DFT results

| crystal | space group | system | functional | remark | result |
|---|---|---|---|---|---|
| isolated system of one neutral antimony atom and one neutral rhenium atom | - | zero of energy at infinitely separated atoms, lowest electronic state obtained | scalar-relativistic CCSD(T) | not checked against measurements; lacks spin-orbit coupling, which matters here | E_int at R = 1.8 Å 7.852 eV; E_int at R = 2 Å 1.327 eV; E_int at R = 2.2 Å -1.018 eV |
| gaseous ReBr2⁺ | - | quintet, cation of: rhenium dibromide | ωB97X-D3(BJ) | - | distance from central Re to ligand Br 2.294 angstrom; Br–Re–Br interatomic angle 118 deg |
| cyclo[CH2CHCHCHCHCHCHCH]* on Si-terminated PtSi(011) (lattice axes b < a < c) | - | - | rev-vdW-DF2 | - | q_ads (Bader) -1.17 e; work function change upon adsorption at one adsorbate per 1.58 nm² -0.35 eV; wavenumber of the stiffest harmonic adsorbate mode 3058 1/cm |
| gas-phase reaction HfCp2Cl2 + H2O → HfCpCl2(OH) + CpH | - | - | r²SCAN-D4//PBE0-D3(BJ) | not checked against measurements; the barrier from the reactants' complex may be much higher | one-step activation enthalpy at 298 K relative to the separated reactants 58.8 kJ mol⁻¹ |
| CaSi | Cmcm | interstitial Cl | PBEsol + defect scattering theory | not checked against measurements | Tr(Δρ_0)/(3c) (c → 0) 17.6 μΩ cm per at.% |
| B–O bond cleavage in BF2-OSi(OH)3 (a borosilicate glass cluster model) by HF in aqueous solution | - | associative pathway, 3 additional explicit waters, etchant concentration 1 mol/L | LC-ωPBE-D3(BJ)/SMD//B3LYP-D4 | this method missed its lab check; in ωB97M-V/SMD it lies below a neighboring minimum, so is no barrier from that side | Gibbs free energy of the first transition state (B-F bond formation and H transfer) relative to the separated reactants at 25 °C 14.9 kJ mol⁻¹ |
| gas-phase reaction Zr(NMe2)4(PMe3) → Zr(NMe2)4 + PMe3 | - | - | r²SCAN-D4//PBE0-D3(BJ) | not checked against measurements | bond dissociation enthalpy, ΔH_298 45.7 kJ mol⁻¹ |
| aluminium arsenide (AlAs) | F-43m | 1/6[11-2](111) slip, glide set, ε_zz = +3% with z normal to the slip plane, energies as enthalpies at the resulting constant σ_zz | r2SCAN | not checked against measurements | unstable stacking-fault energy, relaxed only along the normal 1245 mJ/m²; normalized displacement at the GSFE curve maximum, with atoms relaxed only normal to the fault plane 0.5; theoretical shear strength from the maximum slope of the γ-surface slip path, with relaxation only perpendicular to the slip plane 17.52 GPa; generalized stacking fault energy (GSFE) at the end of the slip path, relaxed only normal to the fault plane 17.5 mJ/m² |
| Cr(CO)6 on clean Si(100)-p(2×2) with buckled dimers | - | associative (non-dissociative) adsorption at 0.85 nm⁻² | RPBE-D3//r²SCAN+rVV10 | the same calculation in r2SCAN+rVV10 missed its lab check | adsorption energy E_ads (negative = exothermic) -0.07 eV |
| perovskite SrTiO3 with 1 Sc for Ti and 1 Ta for Ti in 8 formula units | - | lowest arrangement found, stress-free, space group P1, pseudocubic axes a ≤ b ≤ c | PBEsol | not checked against measurements; functionals give different space groups; omits the quantum motion that keeps real SrTiO3 non-polar; includes local shifts around the defects | average polar displacement of Ti along a 0.028 angstrom; mean Ti polar displacement ⟨u_b⟩ 0.033 angstrom; mean polar off-centring of titanium along the c axis 0.097 angstrom |
| amorphous In-Ga oxide (In:Ga = 1:2) | - | H atom (neighbours Ga at 1.59 Å (which has 3 O), In at 2.31 Å (5 O); nearest O at 2.60 and 2.70 Å) at an O vacancy holding two H (charge +2; as one H on metal and a hydroxyl; the missing O was bonded to 1 In and 2 Ga; nearest metals Ga at 1.8 Å, In at 2.1 Å, Ga at 2.2 Å, In at 3.3 Å and Ga at 3.6 Å) | LAK on r²SCAN geometries | such values missed their lab check, which had only other elements; a learned potential made the glass; the structure isn't a minimum in HSE06 | nuclear quadrupole coupling constant C_Q of ²H 0.074 MHz; asymmetry parameter η of the electric field gradient tensor 0.09 |
| gas-phase ion-pair formation e⁻ + SnEt2Cl → SnEt2⁺ + Cl⁻ + e⁻ | - | - | ωB97M-V//ωB97X-D3(BJ) | not checked against measurements | thermochemical onset at 0 K 6.88 eV |